DFT results

| Compound | Symmetry | Theory | DOS within ~0.2 eV of EF [states/eV per atom] | Near-EF spin polarization [%] | Maximum spin magnetic moment on a single atom [μB] |
|---|---|---|---|---|---|
| PdCoFe6 | Amm2 | r²SCAN | 0.415 | -38.61 | 2.968 |